Calculated properties

## the reaction SiH3Cl* → SiH2Cl* + H* on Ru/Si-terminated CsCl-type RuSi(110)
rev-vdW-DF2 results
remark: this method missed its lab check; it probably has a faster way to split
intrinsic activation energy of the surface step, from the adsorbed reactant: 0.33 eV
energy of the activated complex relative to the reactant in the gas phase: -1.35 eV

## CH₃NCH₂* → CH₃NCH* + H* on Si-terminated TiSi(210) (b < c < a)
r²SCAN+rVV10//rev-vdW-DF2 results
remark: the same calculation in rev-vdW-DF2 missed its lab check
intrinsic activation energy of the surface step, from the adsorbed reactant: 0.79 eV
energy of the activated complex relative to the reactant in the gas phase: -0.99 eV

## decomposition of chemisorbed or physisorbed CHNC(CH₃)NC to surface-bound CNC(CH₃)NC and H on Co/Si-terminated CoSi(100)
optB88-vdW//rev-vdW-DF2 results
remark: the same calculation in rev-vdW-DF2 missed its lab check
intrinsic activation energy of the surface step, from the adsorbed reactant: 0.80 eV

## reaction Al(CH3CH(CH2)CH3)2(acac)* → Al(CH3CH(CH2)CH3)2* + acac* on Al-terminated θ-CuAl2(001), acac: acetylacetonate
r²SCAN+rVV10//rev-vdW-DF2 results
remark: the same calculation in rev-vdW-DF2 missed its lab check; DFT didn't follow the whole path
intrinsic activation energy of the surface step, from the adsorbed reactant: 1.47 eV
energy of the activated complex relative to the reactant in the gas phase: -0.57 eV

## the reaction Ru(tmm)(CO)3* → Ru(CH2C(CH)CH2)(CO)3* + H* on Ru(0001) precovered with 10.1 H per nm², 1.59 nm² cell, tmm: trimethylenemethane
r²SCAN+rVV10//rev-vdW-DF2 results
remark: the same calculation in rev-vdW-DF2 missed its lab check on clean surfaces' barriers; an adsorbed state may be short-lived; the search may have missed a lower arrangement of the layer
intrinsic activation energy of the surface step, from the adsorbed reactant: 0.25 eV

## fragmentation of Ti(CH₃CH(CH₂)CH₃)(CH₃)Cl₂ into Ti(CH₃)Cl₂ and CH₃CH(CH₂)CH₃ (all adsorbed) on the aluminum-terminated (110) facet of Al₃Ti
RPBE//rev-vdW-DF2 results
intrinsic activation energy of the surface step, from the adsorbed reactant: 0.43 eV

## reaction Rh(C2H4)(acac)* → Rh(acac)* + C2H4* on Rh(111), acac: acetylacetonate
r²SCAN+rVV10//rev-vdW-DF2 results
remark: the same calculation in rev-vdW-DF2 missed its lab check; the saddle has no imaginary mode on a rigid slab; the slab's lower magnetic state isn't used; the top lies below the separated reactants or products
intrinsic activation energy of the surface step, from the adsorbed reactant: 0.30 eV

## reaction CN* → C* + N* on Si-terminated MnP-type RhSi(011) (axes b < a < c)
optB88-vdW//rev-vdW-DF2 results
remark: the same calculation in rev-vdW-DF2 missed its lab check; the barrier may be too low, as DFT didn't follow the whole path
intrinsic activation energy of the surface step, from the adsorbed reactant: 3.24 eV